compound, symmetry, functional, result
HfIr2Pt, P4/mmm, r2SCAN meta-GGA, nearest neighbours (Hf–Ir) 2.79 Å; nearest neighbours (Ir–Pt) 2.79 Å
TiV2Fe, Immm, r2SCAN meta-GGA, permittivity at 633 nm (ε1) 3.8; permittivity at 633 nm (ε2) 39
Rb2SrZn2O4, C2/m, r²SCAN shifted to the HSE06 gap, refractive index at long wavelengths 1.79; electronic permittivity 3.21; refractive index at 589 nm 1.84; birefringence at long wavelengths 0.047; birefringence at 589 nm 0.053; Abbe number 23
RbLaMgCl6, P-31c, HSE06 hybrid DFT, calculated band gap 6.54 eV
Hf2TeS6, C2/m, r²SCAN+rVV10, elastic constant (C46) 23.7 GPa
CuCoRhF6, Pc, HSE06 hybrid DFT, calculated least direct gap 0.12 eV
Ag3OF, C2/m, r2SCAN meta-GGA, permittivity at 633 nm (ε1) 6.8; permittivity at 633 nm (ε2) 4.7
Ti8ON7, Fm-3m, r2SCAN meta-GGA, nearest neighbours (Ti–N) 2.03 Å; nearest neighbours (Ti–O) 2.22 Å
Ba2InGe2, C2/m, r2SCAN meta-GGA, "electrons per atom (filled shells, Ge 4s) 1.5; band centre from the Fermi level (filled shells, Ge 4s) -8.06 eV; electrons per atom (filled shells, Ge 4p) 3.3; band centre from the Fermi level (filled shells, Ge 4p) -2.03 eV"
C11H24BrNO2, P-1, r²SCAN+rVV10, formation energy -0.29 eV per atom
Nb4BBi2, I4/m, r2SCAN meta-GGA, elastic constant (C16) 2.1 GPa
Zn17In2, R-3m, r2SCAN meta-GGA, states at the Fermi level per eV per atom of its element (Zn 3d) 0.007; states at the Fermi level per eV per atom of its element (In 5s) 0.13; states at the Fermi level per eV per atom of its element (In 5p) 0.24